Simulation summary

Compound & Case & Method & Scissile H–O bond distance [Å] & Bond order (Mayer) of the H–O bond broken on going from reactants to products & Hydrogen–oxygen distance for the bond that the reaction forms [Å] & H-O Mayer bond order (bond formed by the reaction) & Silicon–oxygen distance for the bond that the reaction forms [Å] & Si-O Mayer bond order (bond formed by the reaction) \\
\hline
precursor complex of the gas-phase CH$_3$CH$_2$OH + Si(O)(OSiH$_3$)$_2$ reaction yielding Si(OH)(OSiH$_3$)$_2$(OCH$_2$CH$_3$) & singlet; second reactant: a molecular model of a silanone, which is an Si=O; surface modeled: silica & ωB97X-D3(BJ) & 0.97 & 0.90 & 2.37 & 0.03 & 1.88 & 0.61 \\